At the r²SCAN-D4//PBE0-D3(BJ) level, the gas-phase reaction SbCl → Sb + Cl shows a bond dissociation enthalpy (BDE) at 298 K of 314.3 kJ mol⁻¹.

At the transition-state theory on rev-vdW-DF2//r²SCAN+rVV10 level, isopropoxodimethylaluminium adsorbed on a full inhibitor layer of bis(dimethylamino)dimethylsilane (bound by SiMe2(NMe2)2 + H* → SiC4H12N* + C2H7N; 2.1 per nm²) on amorphous SiO2 with 4.1 OH per nm² (1.45 nm² cell) (remark: not checked against measurements; one patch of a glass that a learned potential made; the slab has a lower form; with estimated vibrations) shows an Arrhenius activation energy E_a,des for desorption of the intact molecule, T = 250 °C of 1.14 eV, a base-10 logarithm of the rate constant for desorption of the intact molecule in s⁻¹ at 150 °C of 6.9, a base-10 logarithm of the rate constant for desorption of the intact molecule in s⁻¹ at 250 °C of 9.6 and a base-10 logarithm of the rate constant for desorption of the intact molecule in s⁻¹ at 350 °C of 11.3.

According to r²SCAN, an O atom (bonded to 3 Ga; 2.91 Å from the defect) at an O vacancy holding two H (charge 0; as two H on metals; the missing O was bonded to 3 Ga; nearest metals Ga at 2.0 Å, Ga at 2.0 Å, Ga at 2.5 Å, Ga at 3.2 Å and Ga at 3.6 Å) in amorphous In-Ga oxide (In:Ga = 1:5) (remark: such values missed their lab check; a learned potential made the glass) has a C_Q(¹⁷O) of 4.76 MHz and an EFG asymmetry parameter η of 0.66.

According to HSE, Hf on Si's site in zinc-blende GeSi (F-43m) (remark: spin-orbit coupling matters here, and is left out; a charge may not be stable; less sure for a partly filled d or f shell) has a transition level ε(2+/+) measured from the VBM of 0.03 eV, a transition level ε(2+/+) measured down from the CBM of 1.06 eV, a transition level ε(+/0) measured from the VBM of 0.06 eV and a donor ionization energy (+/0) of 1.04 eV.

According to r²SCAN, a Zn atom (bonded to 4 O; 3.69 Å from the defect) at an O vacancy (charge 0; the missing O was bonded to 2 Ga and 1 Zn; nearest metals Ga at 1.4 Å, Zn at 1.8 Å, Ga at 2.1 Å, Ga at 3.3 Å and Zn at 3.3 Å) in a-GaZnO (Ga:Zn = 1:1) (remark: not checked against measurements; a learned potential made the glass; with the core hole its sign may differ) has a Zn 1s binding energy shift in the initial-state approximation, relative to the Zn mean in the pristine film of 0.02 eV and a Zn 1s binding energy shift in the initial-state approximation, relative to the same atom without the defect of -0.10 eV.

At the DD-r²SCAN level, Ga-site Tc in beta-Ga2O3 (6-coordinate Ga site, mean Ga–O bond length 2.00 Å, spin-only moments 1 μB (charge +3) and 2 μB (charge +2), charge +3 in a higher-lying local minimum) shows a transition level ε(3+/2+) measured from the VBM of 0.58 eV and a transition level ε(3+/2+) measured down from the CBM of 4.96 eV.

According to RPBE on rescaled rev-vdW-DF2 geometries, O at a subsurface interstitial site of Si-terminated CoSi2(111) (least tightly bound of 2 adsorbed O per cell (4.0 per nm²), incorporated at its most favorable site 2.58 to 5.16 Å into the slab, with the others kept on the surface) (remark: the same calculation in rev-vdW-DF2 missed its lab check on pure metals; the thin clean slab is slightly more stable with its upper planes slid; a whole plane shifted sideways, so it may depend on the slab's size) has an energy relative to adsorbed O of 1.50 eV.

At the r²SCAN+rVV10 level, molybdenum cluster (n = 6) on a bare MgO(100) substrate (most stable configuration found, no reaction with the surface) (remark: this method missed its lab check) shows an E_b/n relative to isolated adatoms (positive = attractive) of 2.55 eV, an E_(N−1) + E_1 − E_N (adsorbed clusters and isolated adatom) of 3.52 eV, an energy per atom relative to the bulk metal of 2.80 eV, an E_bind per atom, free-atom reference (positive = stable) of 3.19 eV, an E_frag (4 + 2 atoms, fragments adsorbed) of 3.71 eV and an E_frag (3 + 3 atoms, fragments adsorbed) of 5.34 eV.

At the r²SCAN on HSE06 geometries level, Zr-site La in monoclinic ZrO2 (charge 0, spin 1/2, about C1 symmetry, nucleus: O with 1 O at 2.10 Å and 4 Zr at 2.21 to 2.47 Å, 2.1 Å from the atom with the most spin) (remark: a lower, rearranged state exists; in a test radical the isotropic part was over 25% off the all-electron value) shows a ¹⁷O Fermi contact term of -91.8 MHz and a ¹⁷O anisotropic hfi parameter (A∥ − a)/2 of -69.8 MHz.

At the GGA-PBEsol level, wurtzite GaN with 16.7% Mg and 16.7% Ti on the cation sublattice ((0001) thin film under 0% biaxial strain, one quasirandom Ga32Mg8Ti8N48 supercell) (remark: the same calculation in r2SCAN+rVV10 missed its lab check) shows an ε∞ (E ⊥ c) of 6.33 and an ε_∞ parallel to c of 6.61.

According to DD-PBE0 on HSE06 geometries, Hf-site Cu in ordered Hf0.5Zr0.5O2 (Pc, No. 7) (spin-3/2 center of approximate C1 symmetry in the +2 charge state, polar o-phase, Hf and Zr ordered on alternate (001) planes) (remark: a lower, rearranged state exists) has a combined contribution of all copper atoms to the net spin magnetisation of 0.00 electrons, a combined contribution of all hafnium atoms to the net spin magnetisation of -0.04 electrons, a combined contribution of all oxygen atoms to the net spin magnetisation of 3.09 electrons and a combined contribution of all zirconium atoms to the net spin magnetisation of -0.05 electrons.

At the GGA-PBEsol level, the band of the symmetric C-H stretch of CH3 bonded to C (one mode per cell) at the reacting site after the step EtSH → SEt* + H* (EtSH dissociates at a bond to H) on clean Mo(110) (computational cell 1.1 nm² in area) (remark: not checked against measurements; the product may have lower forms) shows an infrared intensity per cell for polarization perpendicular to the surface of 3.3 km/mol.

At the HSE06 on r²SCAN+rVV10 geometries level, antipolar orthorhombic (Pbca) Hf0.5Zr0.5O2 with Ca on 3.12% of the cation sites and compensating vacancies on 1.56% of the O sites (clamped to the polar phase's (001) plane at -2% biaxial strain, in its own lowest orientation, one quasi-random Zr16Hf15CaO63 cell) (remark: not checked against measurements) shows a theoretical energy gap (counting any defect levels) of 5.48 eV.

At the DD-RSH-CAM level, K on W's site in 2H-WS2 (P63/mmc) shows a highest stable defect charge state of 0.00 e.

According to rev-vdW-DF2 on r²SCAN+rVV10 geometries, the reaction Si-N + NH3 → Si-NH2 + H-N of one molecule with one Si-N bond in hydrogenated amorphous silicon nitride (SiN:H) with 20% H (modelled as Si44N62H26) (at one 1.79 Å bond picked for a low transition state and for a low product, with the attacked Si bonded to 1 H and 3 N, and the leaving N to 1 H and 2 Si at angles of 109° and 136° to the bond) (remark: barely checked against measurements; the glass is a bond-switching model; probably about 0.2 eV too low, to judge by coupled cluster on molecules; includes a lasting rearrangement of the glass) has a ΔE‡ (relative to the separated gas molecule and glass) of 0.32 eV.

At the ωB97M-V/C-PCM//B3LYP-D4 level, the cleavage of the Si–Si bond in the Si cluster model SiH(OH)2-SiH3 by aqueous OH⁻ (associative pathway, 3 additional explicit waters, etchant concentration 1 mol/L) (remark: this method missed its lab check) shows a largest free energy barrier at 25 °C measured from the reactants or any preceding minimum of 39.2 kJ mol⁻¹ and a log₁₀(k_TST/s⁻¹) per bond (25 °C, [etchant] = 1 M) of 5.9.